First-principles data

cubic Mg₆Sb₂N (space group Fm-3m) was studied in r²SCAN, where its ε″ (interband, 0.5 eV) equals 42, its ε″ (interband, 0.75 eV) equals 16, its ε″ (interband, 1 eV) equals 15, its ε″ (interband, 1.25 eV) equals 8.7, its ε″ (interband, 1.5 eV) equals 6.1 and its ε″ (interband, 2 eV) equals 21.

Within r²SCAN, cubic RuZn₇ (space group Fm-3m) is found to have an ε″ (interband, 3 eV) of 23 and an ε″ (interband, 5 eV) of 8.5.

Hf4AlC2 (space group Cmcm) was studied in r²SCAN, where its ε″ (interband, 0.5 eV) equals 25, its ε″ (interband, 0.75 eV) equals 27, its ε″ (interband, 1 eV) equals 23, its ε″ (interband, 1.25 eV) equals 17, its ε″ (interband, 1.5 eV) equals 18 and its ε″ (interband, 2 eV) equals 14.

tetragonal SrIrIn₆ (space group P4/mmm) was studied in r²SCAN, where its ε″ (interband, 3 eV) equals 13 and its ε″ (interband, 5 eV) equals 5.3.

orthorhombic VRuRhPt (space group Pmmm) was studied in r²SCAN, where its ε″ (interband, 0.5 eV) equals 49, its ε″ (interband, 0.75 eV) equals 62, its ε″ (interband, 1 eV) equals 79, its ε″ (interband, 1.25 eV) equals 73, its ε″ (interband, 1.5 eV) equals 65 and its ε″ (interband, 2 eV) equals 58.

Within r²SCAN, tetragonal Sc₄Ru₃Al (space group P4/mmm) is found to have an ε″ (interband, 3 eV) of 15 and an ε″ (interband, 5 eV) of 9.6.

monoclinic Y₃RhGe₃ (space group C2/m) was studied in r²SCAN, where its ε″ (interband, 0.5 eV) equals 52, its ε″ (interband, 0.75 eV) equals 36, its ε″ (interband, 1 eV) equals 25, its ε″ (interband, 1.25 eV) equals 21, its ε″ (interband, 1.5 eV) equals 14 and its ε″ (interband, 2 eV) equals 13.

orthorhombic Ag₂Au₂Zn₇ (space group Imm2) was studied in r²SCAN, where its ε″ (interband, 3 eV) equals 12 and its ε″ (interband, 5 eV) equals 3.1.